First-principles data

With r2SCAN ΔSCF on r2SCAN+rVV10 geometries, we obtain for a Mo atom (bonded to O and 4 Cl, and to 2 O of the surface) of intact adsorbed MoOCl4 on hydroxylated monoclinic ZrO2(-111), with 4.5 bridging OH per nm² (coverage 0.75 per nm²) (remark: not checked against measurements; a bond of the surface opens; less sure, as electrons probably drifted into a level that the hole pulls down; less sure for a transition metal in a compound) a shift in molybdenum 3d5/2 binding energy from that of molybdenum bonded to O and 4 Cl in MoOCl₄ vapour of -2.54 eV and a final-state (screening) contribution to the Mo 3d5/2 binding-energy shift relative to Mo bonded to O and 4 Cl in gaseous MoOCl₄ of -1.58 eV.